Computed values

According to r²SCAN+D3(BJ), a sheet of GaSe (two layers, turned 180°, Se over Ga) has a CBM depth below vacuum of 3.73 eV. According to rVV10, TaMoS4 in Cm has a DOS near EF (about ±0.4 eV) of 0.507 states/eV per atom. According to MACE-MPA-0+D3(BJ) (machine-learned potential), WMoSe2S2 in P-6m2 (2 + 2 superlattice) has a second-order elastic constant C44 of 12.27 GPa, a highest Gamma-point phonon wavenumber of the calculated cell of 424.5 cm-1 and a Poisson's ratio (Voigt–Reuss–Hill average) of 0.230. According to DFT-LDA, a two-dimensional (2D) nanosheet of Ga2SeS (180°-twisted bilayer with S in the hollow position) (remark: doubtful) has a CBM depth below vacuum of 3.93 eV. At the MACE-MPA-0 (machine-learned potential) level, WGeSi in I4mm, no. 107 shows an atomic volume of 14.4 Å3/atom. At the GGA-PBE level, Cs2WBr3Cl3 in R3m (1 + 1 superlattice) shows an enthalpy of formation of -1.28 eV atom⁻¹. At the SCAN level, TiHfCN in P4/mmm (remark: doubtful: it includes the strain energy of another functional's geometry) shows an enthalpy of formation of -1.51 eV atom⁻¹. According to r2SCAN meta-GGA, TaNbCS in Imm2, no. 44 has an enthalpy of formation of -0.80 eV atom⁻¹.